Calculated properties

With PBE, we obtain for Al2PSb [Pm, #6] a ΔHf of -0.3 eV/atom.

Calculations on substitutional Mn on the Fe site in L12 Pd3Fe [Pm-3m, #221] (25% Mn) with r²SCAN yield a near-Fermi-level density of states (DOS, window half-width ≈ 0.4 eV) of 0.646 states/eV per atom, a spin polarization near EF of -38.96 %, a total magnetization of the cell of 18.31 Bohr magnetons and a maximum site-projected spin moment of 4.119 Bohr magnetons.

Calculations on GaAlIn8P6As4 [P1, #1] with AM05 (remark: doubtful: it includes the strain energy of another functional's geometry) yield a ΔHf of -0.2 eV/atom.

With PBE, we obtain for a neutral S vacancy in Cu2ZnSnS4 [I-42m] (32-atom cell) a calculated highest occupied to lowest unoccupied eigenvalue gap of 0.089 eV.